DFT results

Miller's rule for second-harmonic generation (r2SCAN's χ⁽²⁾, scaled to HSE06's gap) run on K3TaO8 (I-42m) finished: effective nonlinear coefficient d_eff at 1064 nm in the optimum phase-matching direction = 0.19 pm/V